First-principles data

[r²SCAN+rVV10] Bi2CuSr (space group I4/mmm, #139): absorption of a small sphere in water (400 to 700 nm) = 21 μm²/μm³, absorption of a small sphere in water (700 to 1350 nm) = 6.2 μm²/μm³
[r2SCAN] Hf2ZrNi2Pd2P4 (space group Pm): interband ε2 (0.5 eV) = 19, interband ε2 (0.75 eV) = 20, interband ε2 (1 eV) = 30, interband ε2 (1.25 eV) = 25, interband ε2 (1.5 eV) = 21, interband ε2 (2 eV) = 22
[r2SCAN] Ga3Pt4ScY2 (space group P-4m2, #115) (remark: metallic, and in good metals electrons carry most of the heat): bulk over shear modulus = 4.54, longitudinal sound speed = 4.03 km/s, transverse sound speed = 1.66 km/s, mean sound speed = 1.88 km/s, Debye temperature = 210 K, minimum lattice thermal conductivity = 0.58 W/(m K)
[r²SCAN+rVV10] CsRe3Se4Br2 (space group P21/c): electrons per atom (filled shells, Br 4p) = 5.5, band centre from the valence band top (filled shells, Br 4p) = -2.13 eV
[r2SCAN] GeLaPd2Si (space group I4mm, #107): mean Bader basin volume (La) = 21.1 Å³, mean Bader basin volume (Pd) = 19.3 Å³, mean Bader basin volume (Ge) = 18.8 Å³, mean Bader basin volume (Si) = 15.9 Å³
[HSE06] MnNbO6V (space group Cm, #8): computed band gap = 2.39 eV
[r2SCAN] Au2CaGaGe (space group P4/nmm, #129): unscreened plasma energy of free electrons = 5.72 eV, lowest plasmon = 12.86 eV, plasmonic quality −ε1/ε2 at 633 nm = 0.27, sunlight absorbed by an opaque piece = 35 %, daylight through a 10 nm film = 33 %, width of hyperbolic range = 0.00 eV
[r²SCAN+U shifted to the HSE06 gap] B4DyFe3O12 (space group P3121, #152) (remark: 4f levels left out): onset of direct absorption at 1 per μm = 3.85 eV, computed onset above band gap = 0.08 eV, onset of direct absorption at 10 per μm = 4.13 eV, direct absorption at 589 nm = 0.00 per μm, efficiency of an ideal solar cell 0.5 μm thick by direct absorption = 0.2 %